Simulation summary

| compound | symmetry | system | theory | remark | direction-averaged hole mass mh (harmonic mean) [m₀] |
|---|---|---|---|---|---|
| LiAgSO₄ | I4̄ | - | vdW-DF | doubtful | 8.059 |
| Ga₂Te₅ (digallium pentatelluride) | I4/m | - | SCAN | - | 0.469 |
| SOCl₂ (thionyl chloride) | P2₁/c | P = 2 GPa | rev-vdW-DF2 | doubtful | 3.589 |
| SrPbBi₄O₈ | Cm | - | r2SCAN+D3(BJ) | doubtful | 2.350 |
| C₂H₆N₁₀S₂ | P1̄ | - | AK13 | - | 2.048 |
| Cs2UO2Cl4 | C2/m | - | r2SCAN+D4 | doubtful | 6.452 |
| C10H10Ru | Pnma | +4.5% shear strain between [100] and [001] | LAK | doubtful | 5.745 |
| C7H7NO2S4 | P21/c | - | PBEsol+D3(BJ) | - | 4.638 |